First-principles data

Within r2SCAN+rVV10, PbInBr2F in Pmmn is found to have a mean electron effective mass of 0.47 electron masses.
Within r²SCAN, Ca2CrO4(IO3)2·H2O in No. 14 is found to have a mean electron effective mass of 47.00 electron masses.
Within r²SCAN, LiTlNbF6 in P-31c is found to have a mean electron effective mass of 29.00 electron masses.
Al2KCsCl8 in No. 148 was studied in r2SCAN+rVV10, where its mean electron effective mass equals 0.45 electron masses.
Within r2SCAN+rVV10, HgPF6Br in No. 1 is found to have a mean electron effective mass of 0.47 electron masses.
Within r2SCAN+rVV10, C3H2F3N in No. 19 is found to have a mean electron effective mass of 3.10 electron masses.
Within r2SCAN+rVV10, Y3AsTe3 in No. 176 is found to have a mean electron effective mass of 0.41 electron masses.
Within r2SCAN+rVV10, In2Ba3Sb4 in No. 58 is found to have a mean electron effective mass of 0.13 electron masses.
Within r²SCAN, PdLiCs2F6 in No. 12 is found to have a mean electron effective mass of 28.00 electron masses.
Within r²SCAN, PdLa2BaO5 in No. 127 is found to have a mean electron effective mass of 7.80 electron masses.
CrSBr in No. 59 was studied in r2SCAN+rVV10, where its mean electron effective mass equals 0.67 electron masses.
Within r²SCAN, Fr2Sn(NH2)6 in P-3 is found to have a mean electron effective mass of 0.35 electron masses.
Within r2SCAN+rVV10, CsRb2TaPo4 in I-42m is found to have a mean electron effective mass of 0.88 electron masses.
Within r2SCAN+rVV10, Ag2Ba2S3 in No. 12 is found to have a mean electron effective mass of 0.38 electron masses.
Within r²SCAN, Pb3Rb2O6 in No. 12 is found to have a mean electron effective mass of 2.80 electron masses.
Within r2SCAN+rVV10, Tb2TeS2 in No. 71 is found to have a mean electron effective mass of 0.42 electron masses.
Within r²SCAN, Ag3BO3 in No. 167 is found to have a mean electron effective mass of 0.60 electron masses.
Within r²SCAN, CaP in No. 189 is found to have a mean electron effective mass of 0.34 electron masses.
Within r2SCAN+rVV10, BaAu2SnS4 in I222 is found to have a mean electron effective mass of 0.40 electron masses.
Ga4PbBaO8 in No. 44 was studied in r²SCAN, where its mean electron effective mass equals 1.90 electron masses.
ZnMgLi2F6 in No. 146 was studied in r²SCAN, where its mean electron effective mass equals 0.63 electron masses.
Within r²SCAN, KSn2(PO4)3 in R-3c is found to have a mean electron effective mass of 0.44 electron masses.
WPaRbO6 in No. 74 was studied in r²SCAN, where its mean electron effective mass equals 1.00 electron masses.
HfMn2Se6 in No. 12 was studied in r2SCAN+rVV10, where its mean electron effective mass equals 2.30 electron masses.